Simulation summary

r2SCAN+rVV10 gives Ag5TiS4 (space group P-1) a formation energy from the elements of -0.48 eV atom⁻¹.